Crystal	Space group	System	Theory	Remark	Result
HfTi2Sb(001) slab	#63	film thickness 3.9 Å	PBEsol	-	specific surface energy 1.88 J m⁻²
ordered Ga0.75Al0.25P0.75As0.25	#25	Se-on-P substitution (site 3 of 6), 1/12 substitution	HSE06	-	calculated width of the largest electronic gap close to E_F 1.486 eV; calculated gap between the highest occupied and lowest unoccupied levels 0.000 eV
Fe4Pt(110) slab	#87	film thickness 13.8 Å	HISS	doubtful: it includes the strain energy of another functional's geometry	specific surface energy 1.81 J m⁻²
CeScSi(001) slab	#139	film thickness 7.8 Å	WC	-	net spin moment 0.53 μB/atom
Al2NP(11-20) slab	#160	film thickness 5.2 Å	r2SCAN	-	E_vac − E_CBM 4.16 eV
Ti2W5	#166	-	PBEsol	-	elastic modulus C33 405.1 GPa; elastic modulus C44 94.88 GPa; ν_VRH 0.336
Mg2Zn4S5Se	#8	In-on-Zn substitution (site 2 of 4), 1/12 substitution	PBEsol	doubtful: two programs disagree under PBEsol	total spin magnetic moment of the cell 0.243 μ_B
TiTa2Mo5	#139	-	PBEsol	-	N(E) within ~0.4 eV of E_F 0.794 states/eV per atom
PtFeO2	-	(11-20) slab, approximately 8 Å thick, indexed in the unit cell of the ordered structure	PBEsol	-	net spin moment 0.44 μB/atom
V2GeO6	C2/m	(100) surface, 20.6 Å film	vdW-DF2	doubtful: it includes the strain energy of another functional's geometry	specific surface energy 0.55 J m⁻²
InGa2BAs4(010) slab	#8	film thickness 7.8 Å	mBEEF	doubtful: it includes the strain energy of another functional's geometry	specific surface energy 0.43 J m⁻²
ordered MoSe0.5S1.5	-	atomically thin sheet	sX-LDA	-	calculated energy gap 1.90 eV
AcZn2PN4	I-42m	As substituting for N, 1 in 16	HISS	-	calculated width of the largest electronic gap close to E_F 3.275 eV; calculated gap between the highest occupied and lowest unoccupied levels 3.275 eV
SrMgZn2Si2	#164	-	MACE-MPA-0 (machine-learned potential)	-	B_0 54 GPa
Pd2AsTe	P-6m2	(11-20) surface, 4.0 Å film	MGGAC	-	calculated energy gap 0.00 eV
FeNbO4	C2/m	-	HSE06	not the ground state	lattice constant a 12.54 angstrom; lattice parameter b 3.828 angstrom; length of lattice vector c 6.663 angstrom
HoCuAs2(101) slab	#129	film thickness 3.6 Å	PBEsol	-	specific surface energy 1.04 J m⁻²
SbTeBr	#156	atomically thin sheet, thickness 1 layer	LAK	-	calculated direct band gap 2.077 eV
CaMo2O6	#12	-	PBEsol	-	heat of formation -2.22 eV per atom
Mg3Ga13	#38	Zn-on-Ga substitution (site 3 of 7), 1/26 substitution	PBEsol	-	N(E) within ~0.4 eV of E_F 0.366 states/eV per atom
SnZrS3(010) slab	#62	film thickness 3.7 Å	LDA	-	valence band maximum below the vacuum level 6.32 eV
Ta6Mo	-	(10-11) slab, ~8 Å slab cut parallel to {653} of the cubic parent structure, with V occupying the outermost Ta sites	HSE06	-	largest local magnetic moment (spin contribution) 2.258 μ_B
CaBiBS4	#12	-	LDA	-	calculated direct band gap 1.708 eV
Sc6As5Se	C2/m	(010) surface, 17.2 Å film	r2SCAN	-	N(E) within ~0.2 eV of E_F 0.272 states/eV per atom